First-principles data

Crystal; Space group; Case; Functional; Result
AgBaN; C2/c; -; DFT-r2SCAN; hole mass (harmonic mean over directions) 0.895 m_e
Ru₃Nb; I4/mmm; -3.6% uniaxial strain along [001]; DFT (LDA); volume 14.0 Å³ per atom